DFT results

orthorhombic CuTiSbS₄ [#31] | r2SCAN+rVV10 | crystal density: 4.29 g/cm^3 | energy above the convex hull of competing phases: 24 meV per atom | E_coh: 4.27 eV/atom
AuRhO2 [R-3m] | r2SCANh | net spin moment: 0.0 Bohr magnetons per atom
monoclinic cobalt iridium sulfide (CoIr₂S₅) [#11] | r2SCAN+rVV10 | crystal density: 7.68 g/cm^3 | energy above the convex hull of competing phases: 49 meV per atom | E_coh: 4.93 eV/atom | DOS at E_F: 0.23 per eV per atom
triclinic Ni₂SiO₅ [#2] | r2SCAN+U | cell volume per atom: 11 Å^3/atom
rhombohedral HfTiMn₄ intermetallic [#160] | r2SCAN | net spin moment: 0.7 Bohr magnetons per atom
CuBO2 [I-42d] | HSE06 | calculated lowest direct bandgap: 3.10 eV
orthorhombic Zr₄PtGa₃ intermetallic [#44] | r2SCAN | crystal density: 8.27 g/cm^3 | energy above the convex hull of competing phases: 44 meV per atom | E_coh: 5.42 eV/atom | DOS at E_F: 0.63 per eV per atom
monoclinic iron cobalt arsenide (Fe₃CoAs₄) [#11] | r2SCAN | maximum on-site magnetic moment: 1.98 Bohr magnetons | μ_0M: 0.00 T | spin polarization ratio at the Fermi energy (absolute value): 0.00 % | lowest energy among non-FM spin configurations, referenced to FM: -106 meV per magnetic atom
triclinic manganese aluminum oxide (Mn₂Al₂O₇) [#2], (011) surface plane | r2SCAN | surface energy σ: 1.4 J/m^2
cubic FeRu₃ intermetallic [#221] | r2SCAN | crystal density: 11.28 g/cm^3 | energy above the convex hull of competing phases: 176 meV per atom | E_coh: 5.71 eV/atom | DOS at E_F: 0.82 per eV per atom
monoclinic yttrium ruthenium phosphide (YRu₃P₄) [#11], spin-restricted | r2SCAN+rVV10 | crystal density: 7.01 g/cm^3 | E_coh: 5.71 eV/atom | DOS at E_F: 0.325 per eV per atom
monoclinic manganese tungsten oxide (Mn₂WO₅) [#12] | r2SCAN+U | maximum on-site magnetic moment: 4.24 Bohr magnetons | μ_0M: 0.00 T | lowest energy among non-FM spin configurations, referenced to FM: -33 meV per magnetic atom